## intermetallic Sc4PtZn2Ga (R-3m, rhombohedral), Hf_Sc (8-fold site), 1 in 16
r²SCAN results
substitution energy: 0.56 eV

## intermetallic Ca2MgAg3 (P-3m1, trigonal)
GGA-PBEsol results
bulk modulus: 49 GPa

## hexagonal O3W (P6/mmm, hexagonal), Si_O (site 1 of 2), 11.1% Si
vdW-DF-C09 results
remark: doubtful
net spin moment of the cell: 0.195 μB
largest spin moment on one atom: 0.087 μB

## Mo2VSe5Te (Cm), sheet, 2 layers
HSE06+D3(BJ) results
remark: doubtful
electron affinity: 5.51 eV

## potassium holmium sulfide KHoS2 (R-3m, rhombohedral)
HLE16 results
remark: not the ground state
largest spin moment on one atom: 3.337 μB

## rhodium copper germanide Rh2CuGe (Fm-3m, cubic)
vdW-DF3-opt2 results
density of states within about 0.4 eV of the Fermi level: 0.449 states/eV per atom

## intermetallic AuIn3, thin (100)-oriented layer, about 10 Å thick
HSE results
density of states within about 0.2 eV of the Fermi level: 0.368 states/eV per atom

## ordered SnS0.2Se0.8 (C2/m, monoclinic)
r²SCAN results
lattice constant a: 14.01 Å
lattice constant b: 4.229 Å
lattice constant c: 10.36 Å
density: 5.852 g/cm³
mean distance to the nearest neighbour: 2.962 Å
β of the conventional cell: 119.5 °

## Ga2SeTe2 (Cm, monoclinic), Bi_Te, 1 in 14
LDA results
remark: doubtful: it includes the strain energy of another functional's geometry
substitution energy: 1.13 eV

## intermetallic Hf5Ru4Co (P4/mmm, tetragonal)
r²SCAN results
lattice constant a: 3.224 Å
lattice constant c: 15.94 Å
density: 13.59 g/cm³
mean distance to the nearest neighbour: 2.775 Å
shortest distance between two atoms: 2.741 Å

## ordered CdS0.25Se0.75 (Pmm2, orthorhombic), F_i[0], 32-atom cell, from the pure elements
SOGGA results
remark: doubtful: it includes the strain energy of another functional's geometry
formation energy: -1.67 eV

## AgIn4AlSe8 (P-42m), neutral Se vacancy (next to 1 Al and 2 In), 28-atom cell, from the pure elements
MACE-MPA-0 (machine-learned potential) results
formation energy: 2.09 eV

## intermetallic Sc3Au2Ga4(001) surface (C2/m, monoclinic), 14.6 Å film
r²SCAN results
density of states within about 0.2 eV of the Fermi level: 0.426 states/eV per atom

## ordered HfS0.5Se1.5 (Pmn21, orthorhombic), freestanding sheet, 3 layers
LDA results
electron effective mass: 0.33 electron masses

## rubidium potassium zinc phosphide RbKZn2P2 (P-3m1, trigonal), (11-20) facet, 10.1 Å film
PBEsol+D3 results
remark: doubtful: it includes the strain energy of another functional's geometry
surface energy: 0.68 J/m²

## copper aluminum gallium bromide Cu2AlGaBr8 (C2, monoclinic)
PET-OMat-S (machine-learned potential) results
formation energy: -0.91 eV per atom